First-principles data

Within DFT (PBEsol), WMo3S3Se5 (P3m1) (-2.4% biaxial strain in the (0001) plane) (remark: doubtful: the gap is so narrow that the bands may be inverted) is found to have a me* of 0.56 m0.